Simulation summary

[r2SCAN] ScHfZr6 (Amm2), V substituting for Hf, 1 in 4: length of lattice vector a = 5.102 Å, b-axis length = 6.478 Å, c lattice constant = 11.18 Å, mean distance between the dopant and its 12 nearest neighbours = 3.143 Å, relative change in volume per atom = -1.336 %
[PBEsol] Cr23C6-type Co23B6, Mn atom occupying a Co lattice site (Mn(Co)) (next to 12 Co), substituted fraction x = 1/23: DOS near EF (about ±0.4 eV) = 1.121 states/eV per atom, spin polarisation of the electronic states near the Fermi level = -46.48 %, net spin magnetisation per cell = 28.75 μB, maximum local spin moment = 2.645 μB
[PET-OMAD-S (machine-learned potential)] AuIn2Sn2Sb (R-3m): ΔHf = 0.0 eV per atom
[r2SCAN+rVV10] (10-10) Nb2V3Al surface (P63/mmc), slab thickness = 8.4 Å: surface formation energy = 2.9 J m⁻²
[HSE06] (110) Ti4WCo3 surface (P4/mmm), slab thickness = 6.4 Å: workfunction = 4.5 eV
[PBEsol] MoRh4Pt4 (I4/mmm), neutral Rh-on-Pt antisite defect (Rh(Pt)), periodic cell with 27 atoms: DOS near EF (about ±0.4 eV) = 0.961 states/eV per atom
[PBEsol] InGa5PSb5 (P3m1), neutral Ga vacancy (site 5 of 5), 36-atom cell (remark: doubtful): net spin magnetisation per cell = 0.322 μB, maximum local spin moment = 0.028 μB
[r2SCAN] alpha-molybdenum diboride, Al atom occupying a B lattice site (Al(B)), substituted fraction x = 1/16: DOS near EF (about ±0.4 eV) = 0.460 states/eV per atom
[r2SCAN] In6NP2As3 (P1), neutral vacant P site (Va(P)) (site 2 of 2), periodic cell with 24 atoms: average outward relaxation of the first-neighbor shell around the defect = -0.034 Å, maximum displacement of a host atom from its unrelaxed position = 0.610 Å
[PBEsol] Sr2PdAu5Ga2 (P4mm): ΔHf = -0.5 eV per atom
[r2SCAN] Rb2AgCoCl6 (P-3m1), (10-10) surface, 5.9 Å film: EA = 4.0 eV
[Stillinger-Weber (force field)] Hg2Zn2STe3 (Cm): incompressibility = 54 GPa